Calculated properties

Formula & Symmetry & Method & a-axis lattice constant [Å] & c [Å] \\
\hline
tetragonal LaPd$_{5}$P & P4/mmm & DFT (r2SCAN) & 4.086 & 7.189 \\